Calculated properties

Sm3CoSn (Pm-3m) by r²SCAN (remark: doubtful) => volume per atom 28.7 Å³ per atom
tetragonal Ba1 F1 Na1 S1 (P4/nmm) by PBEsol => εs 11.9